First-principles data

* tetragonal AgGaSnTe<sub>4</sub> (space group I-4): r2SCAN+rVV10 electron DOS mass m<sub>de</sub> 0.40 m_0, effective density of states for electrons at T = 300 K 6.4e+18 cm⁻³, energy offset of the second conduction band from the first 0.65 eV, m<sub>h</sub> 0.45 m_0, m*<sub>DOS</sub>,h 0.99 m_0, effective density of states in the valence band at 300 K 2.5e+19 cm⁻³